First-principles data

Formula & Symmetry & Case & Theory & Remark & Result \\
\hline
BaTi₄O₉ & No. 59 & (001) face & DFT (r2SCAN) & - & γ_surf 0.61 J/m^2 \\
Co3AlSi5 & Imm2 & - & DFT (r2SCAN) & - & modulus of elasticity in shear 61 GPa; modulus of elasticity in tension 165 GPa \\
YAl₃Cl₁₂ & No. 151 & - & hybrid DFT (HSE06) & - & computed bandgap energy 5.56 eV \\
K₂NaInF₆ & No. 225 & (111) face & DFT (r2SCAN) & perhaps lowered by a distortion & γ_surf 0.48 J/m^2 \\
Pd₃Te₄ & No. 164 & - & r²SCAN+rVV10 & - & volume 22.7 Å³/atom \\
VFe₄Co & No. 156 & - & DFT-PBEsol & - & phonon-limited electrical resistivity at 300 K in the lowest-resistivity direction 27.90 micro-ohm cm; mean spin polarization of the phonon-limited electrical conductivity -15 %; absolute value of the average spin polarisation of the phonon-limited current 15 %; largest phonon-limited transport spin polarisation along any direction 24 % \\
TlBa₂FeO₅ & No. 36 & - & hybrid DFT (HSE06) & without scattering by spins & 300 K lattice thermal conductivity (LTC) along a from the Peierls–Boltzmann equation using HSE06 2.83 W m-1 K-1; HSE06-BTE κl ∥ b at 300 K 0.99 W m-1 K-1; κL,c (300 K, BTE, HSE06) 1.14 W m-1 K-1; isotopically pure mean κL at 300 K (HSE06, BTE) 1.65 W m-1 K-1; lattice thermal conductivity along the most conductive direction at 300 K from the Boltzmann transport equation with HSE06 2.83 W m-1 K-1 \\
BaY2O4 & Pnma & - & DFT (r2SCAN) & - & ΔEf -3.58 eV per atom \\